Computed values

## tetragonal AgAu$_{2}$InSb$_{2}$ [P$\bar{4}$m2, tetragonal], neutral Sb vacancy (site 2 of 2), 24-atom supercell, referenced to the pure elements
GGA-PBEsol results
energy of formation: 1.10 eV

## rhombohedral MgPd$_{4}$Sn$_{2}$ [R$\bar{3}$m, rhombohedral]
r²SCAN results
lattice parameter a: 4.461 Å
unit cell dimension c: 21.89 Å

## SrZn [Pnma], neutral Zn vacancy, 32-atom cell
DFT-LDA results
DOS near E$_{F}$ (about ±0.4 eV): 0.888 states/eV per atom

## tetragonal Rh$_{4}$Ni [I4/mmm, tetragonal]
GGA-PBEsol results
formation energy from the elements: 0.03 eV atom⁻¹